Computed values

GeSi4C4Sn in Cm, monoclinic
functional: PBE
lattice parameter a: 5.717 Å
lattice constant b: 3.302 Å
unit-cell parameter c: 14.27 Å